Simulation summary

r2SCAN+rVV10 predicts that a Pca2_1 HfO2 (111) slab in vacuum (4 cation layers) (polarization along c, 1 OH⁻ adsorbed on the positive surface and 1 H⁺ on the negative surface per 45 Å² cell) (remark: not checked against measurements) has a surface energy per unit area (mean of both faces, relative to the crystal and free H2O at 0 K) of 1.28 J m-2, a total energy referenced to the bulk monoclinic (P21/c) crystal and isolated H2O molecules at T = 0 K of 493.8 meV per cation, a polymorph energy of the bulk from which the slab was cut, measured from the monoclinic (P21/c) bulk of 44.8 meV per cation and an E(products) − E(reactants) per pair of charges put on the faces when the bare slab takes up H2O of -2.477 eV.